Computed values

| compound | symmetry | case | functional | remark | result |
|---|---|---|---|---|---|
| gaseous GaH2 | - | - | PBE0-D3(BJ) | - | Ga-H distance (centre to ligand) 1.580 Å; intrinsic atomic orbital charge on the central Ga 0.29 e; Bader charge on the central Ga 0.75 e |
| ruthenium | P6$_{3}$/mmc | unsupported (0001) film with a thickness of 1.71 nm, made, thickness 8 ML, temperature 300 K, current direction [1$\bar{1}$00] | PBEsol on rescaled r2SCAN geometries | not checked against measurements | ballistic conductance per width (Fermi level shifted by -0.2 eV) 34.5 G₀/nm; ballistic conductance per width (Fermi level shifted by -0.1 eV) 33.8 G₀/nm; ballistic conductance per width (Fermi level shifted by +0.1 eV) 33.4 G₀/nm; ballistic conductance per width (Fermi level shifted by +0.2 eV) 34.3 G₀/nm |
| amorphous indium gallium zinc oxide with an atomic ratio of In:Ga:Zn = 2:2:1 | - | O atom (bonded to 1 In and 2 Ga at 1.84 to 2.03 Å), defect-free quenched configuration #1 | r2SCAN with semicore states | such values missed their lab check; a learned potential made the glass | quadrupole coupling C_Q of ¹⁷O 5.02 MHz |
| Mo cluster (n = 3) deposited on α-cristobalite SiO$_{2}$(101) with 4.9 Q³ (single) silanols per nm² | - | most favorable adsorption geometry found, cluster unreacted with the surface | rev-vdW-DF2 | the same calculation in r2SCAN+rVV10 missed its lab check; rests on an intact structure that is metastable against reacting with the surface; the flat form isn't level | binding energy per atom against isolated adatoms (positive if bound) 2.58 eV; energy per atom relative to the bulk metal 3.84 eV; binding energy per atom against free atoms (positive if bound) 2.92 eV |